LAK on r2SCAN geometries run on amorphous InGaZnO4, O atom (bonded to 2 In and 1 Ga; 1.74 Å from the defect) at interstitial H (charge +1; as a hydroxyl; nearest metals In at 2.5 Å, Ga at 2.6 Å, Ga at 2.7 Å, Zn at 2.7 Å and In at 3.0 Å) (remark: such values missed their lab check; a learned potential made the glass) finished: ¹⁷O quadrupole coupling constant (C_Q) = 3.13 MHz